When tetragonal AlZrTaO6 in P42nm, #102 is calculated with MACE-MPA-0 (machine-learned potential), the E_form is -3.20 eV atom⁻¹.
We ran DFT-r2SCAN on a (010)-oriented surface of orthorhombic PtNi4CuAl4 in Amm2, #38 (5.7 Å film) and found that its calculated energy gap is 0.00 eV.
When orthorhombic Mg4Co3RhSi2 in Amm2, #38 is calculated with OFR2 (remark: doubtful: it includes the strain energy of another functional's geometry), the energy relative to the composition-weighted average of Mg2Co2Si and Mg2Rh2Si in their P4/mbm forms is 7.184 meV atom⁻¹.
We ran r2SCAN+SOC on substitutional Nb on the Ti site in orthorhombic HfTi2B4 in Immm, #71 (1 in 10) and found that its DOS near EF (about ±0.4 eV) is 0.297 states/eV per atom.
When a (110)-oriented surface of monoclinic Ba2Ca3Ag2 in C2/m, #12 (8.4 Å film) is calculated with rev-vdW-DF2, the γ_surf is 0.56 J m-2.
We ran DFT-HSE06 on Mn4AlGa3Ge4 in I4mm and found that its DOS near EF (about ±0.4 eV) is 0.263 states/eV per atom, its spin polarization near EF is -8.89 % and its maximum spin magnetic moment on a single atom is 3.979 μ_B.
We ran DFT-r2SCAN on the (110) surface of TiW2CrN2 in P4mm (4.2 Å film) and found that its workfunction is 3.98 eV.
When tetragonal CdZnSi2As4 in I-4, #82 is calculated with DFT-r2SCAN, the E_form is -0.23 eV atom⁻¹.